Calculated properties

compound; case; functional; remark; result
amorphous SiO2 with 4.1 OH per nm²; "reaction O-H* + O-GaEt2* → (O)2GaEt* + C2H6 (later ligand exchange; following O-H* + GaEt3 → O-GaEt2* + C2H6; the grafted Ga is bonded to one O and one OH of the surface), 1.45 nm² cell"; ωB97M-V//r2SCAN+rVV10 with a CCSD(T) cluster correction; "r2SCAN+rVV10 missed its lab check on barriers; one patch of a glass that a learned potential made"; "forward reaction barrier, Ea,fwd 1.23 eV; backward barrier from the adsorbed products 1.78 eV"
clean silicon (001) surface with a 2×1 reconstruction; "reaction SiH2Cl2(g) → SiH2Cl* + Cl* (dissociative adsorption; the two halves go to the two atoms of one dimer) at whichever two nearby dimer atoms give the lowest path (bare Si and bare Si), A = 2.36 nm² per surface cell"; rev-vdW-DF2//r2SCAN+rVV10; r2SCAN+rVV10 missed its lab check on barriers; "forward reaction barrier from the adsorbed state 0.10 eV; ΔE‡ measured from the infinitely separated reactants -0.34 eV; reverse activation barrier Ea(rev) 1.82 eV; effective energy barrier (largest climb from any state to any later state on the path) 0.10 eV"
otherwise hydrogen-covered silicon (001)-(2×1) surface; "reaction SiH3* + H* → SiH2* + H2(g) (elimination from an adsorbed fragment; the group's H leaves with the other site's H, and its Si atom bonds to that site) at neighbouring atoms of two dimers in one row (Ge-SiH3 and Ge-H), A = 2.36 nm² per surface cell"; r2SCAN+rVV10; not checked against measurements; "forward reaction barrier, Ea,fwd 2.45 eV; backward barrier from the adsorbed products 1.43 eV"
clean Si0.75Ge0.25(001)-2×1, strained to the lattice of Si (−1.0%); reaction SiH4(g) → SiH3* + H* (dissociative adsorption) at the two atoms of one dimer (bare Si and bare Si), 2.36 nm² cell; RPBE//r2SCAN+rVV10; "r2SCAN+rVV10 missed its lab check on barriers; one random arrangement of the alloy"; "forward reaction barrier from the adsorbed state 0.38 eV; ΔE‡ measured from the infinitely separated reactants 0.37 eV; reverse activation barrier Ea(rev) 1.98 eV"
clean (110) facet of W; "reaction C2H3O2* + NH3 → AcOH + NH2* at a full inhibitor layer of acetic acid (bound by AcOH → C2H3O2* + ½ H2; 7.4 per nm²), A = 1.48 nm² per cell"; rev-vdW-DF2//r2SCAN+rVV10; r2SCAN+rVV10 missed its lab check on layers' densities and losses; "transition-state energy relative to the adsorbed state 1.66 eV; transition-state level, with the zero of energy at the separated reactants 1.50 eV; reaction energy to the adsorbed products, relative to the separated reactants 1.20 eV; net reaction energy with reactants and products at infinite separation 1.71 eV; ΔE, separated reactants → separated products, annealed surface 0.95 eV; ΔE_des (gaseous product) 0.51 eV"
amorphous Si3N4 with 4.3 NH2 and 4.3 NH per nm², carrying the product of N-H* + Ru(EtCp)2 → N-Ru(EtCp)* + EtCpH; reaction Ru(EtCp)* + H2 → RuH* + EtCpH, A = 1.16 nm² per cell; HSE06-D3(BJ)//r2SCAN+rVV10; "not checked against measurements; its edge-sharing tetrahedra may be unusually reactive; one patch of a glass that a learned potential made; the precursor's own reaction is doubtful; the slab has a lower form"; "transition-state energy relative to the adsorbed state 0.90 eV; transition-state level, with the zero of energy at the separated reactants 0.76 eV; net reaction energy with reactants and products at infinite separation 3.09 eV; ΔE, separated reactants → separated products, annealed surface 2.44 eV"
fluorinated m-HfO2(-111) with 18.3 F/nm²; ligand transfer F* + HCOOH → HCOO* + HF, which hands HCOO to a top Hf atom (originally bonded to 5 F and 3 O), surface area of 1.31 nm² per cell; r2SCAN+rVV10; "this method missed its lab check on barriers; the saddle may be that of another motion; the starting site has a lower form; the surface is metastable, as it has a lower form"; "intrinsic barrier from the adsorbed state 1.38 eV; relative energy of the transition state, with the separated reactants as zero 0.09 eV; backward barrier from the adsorbed product state 0.07 eV"
TiN(111) with θ(O) = 1 at the next N sites and θ(H) = 1/3 on top of the O; "reaction O-[C5H13O2Si]* + MoCl5 → O-MoCl4* + [C5H13O2Si]Cl at a full inhibitor layer of trimethoxy(propyl)silane (bound by Si(nPr)(OMe)3 + H* → SiC5H13O2* + CH4O; 1.8 per nm²), A = 1.62 nm² per cell"; r2SCAN+rVV10; "not checked against measurements; the adsorbed precursor is ionized, so this holds only at about one per cell"; transition-state energy relative to the adsorbed state 2.43 eV
adsorbate-free amorphous InGaZnO4; etch step HCl(g) → Cl (on 2 Zn) + H (on 1 O) (HCl splitting its H-Cl bond, starting over Ga and O), surface area of 1.16 nm² per cell; r2SCAN+rVV10; "not checked against measurements; no saddle was found; one patch of a glass that a learned potential made; the barrier from the intact adsorbed state is unknown"; ETS − EIS 0.00 eV
4H-SiC(0001), with one H on each top Si atom; reaction Si-H* + HfCl4 → Si-HfCl3* + HCl (ligand exchange on a hydrogen-ended surface), 0.98 nm² cell; HSE06-D3(BJ)//r2SCAN+rVV10; "not checked against measurements; on the hexagonally stacked one of this polytype's two terraces"; "forward reaction barrier from the adsorbed state 2.60 eV; ΔE‡ measured from the infinitely separated reactants 2.08 eV; backward barrier from the adsorbed products 0.54 eV; energetic span of the reaction path, desorption included (largest rise from any state to a later one) 2.60 eV"
fluorinated β-Ga2O3(010) with 11.6 F/nm²; "ligand transfer F* + SiCl4 → Cl* + SiFCl3, which hands Cl to a top Ga atom (originally bonded to 3 F and 2 O; already with 1 Cl in place of as many F), surface area of 1.37 nm² per cell"; HSE06-D3(BJ)//r2SCAN+rVV10; "r2SCAN+rVV10 missed its lab check on barriers; a lower path may exist; the surface is metastable, as it has a lower form"; "intrinsic barrier from the adsorbed state 1.34 eV; relative energy of the transition state, with the separated reactants as zero 0.70 eV; backward barrier from the adsorbed product state 1.90 eV; effective barrier including desorption, defined as the largest rise from any state to a later state 1.34 eV"
non-crystalline TiO2 with 4.1 surface OH groups per square nanometer; reaction O-H* + MoF6 → O-MoF5* + HF (with that O pulled off the surface in the product's settled form), A = 1.46 nm² per cell; HSE06-D3(BJ)//r2SCAN+rVV10; "r2SCAN+rVV10 missed its lab check on barriers; a higher saddle may lie on the way; an unconfirmed saddle; one patch of a glass that a learned potential made"; "transition-state energy relative to the adsorbed state 0.65 eV; transition-state level, with the zero of energy at the separated reactants -0.21 eV"
clean InN(11-20) surface; reaction Zn (adatom) + In (top layer) → Zn (top layer) + In (adatom) (an adatom's exchange into the top layer), A = 1.40 nm² per surface cell; r2SCAN+rVV10; not checked against measurements; "forward reaction barrier, Ea,fwd 1.21 eV; reverse activation barrier Ea(rev) 1.64 eV"
borophosphosilicate glass (BPSG) with 3 B and 2 P atoms per 14 Si atoms (Si28B6P4O75 cell); reaction P=O + NH3 → P(NH2)-OH of one molecule with one P=O bond, for one 1.45 Å bond taken as typical, with the attacked P fourfold coordinated by O at 1.45, 1.56, 1.56 and 1.58 Å and the doubly bonded O 1-fold coordinated by P; rev-vdW-DF2 on r2SCAN+rVV10 geometries; "barely checked against measurements; the glass is a bond-switching model; other bonds change too; probably about 0.2 eV too low, to judge by coupled cluster on molecules; includes the molecule's move from another atom, where it may react more easily"; activation energy relative to the molecule's lowest-energy state next to the bond 1.31 eV
native oxide of molybdenum, modeled as amorphous MoO3 with 4.1 OH per nm²; reaction O-H* + MoF6 → O-MoF5* + HF, A = 1.46 nm² per cell; ωB97M-V//r2SCAN+rVV10; "r2SCAN+rVV10 missed its lab check on barriers; a higher saddle may lie on the way; an unconfirmed saddle; one patch of a glass that a learned potential made"; "transition-state energy relative to the adsorbed state 1.02 eV; transition-state level, with the zero of energy at the separated reactants 0.78 eV"
clean AlAs(110) surface; "reaction AsH3(g) → AsH2* + H* (dissociative adsorption; AsH2 goes to the Al atom and H to the As atom) at two bonded surface atoms (bare Al and bare As), A = 1.36 nm² per surface cell"; rev-vdW-DF2//r2SCAN+rVV10; "r2SCAN+rVV10 missed its lab check on barriers; a higher saddle may lie on the way"; "forward reaction barrier from the adsorbed state 0.99 eV; ΔE‡ measured from the infinitely separated reactants 0.32 eV; reverse activation barrier Ea(rev) 0.53 eV"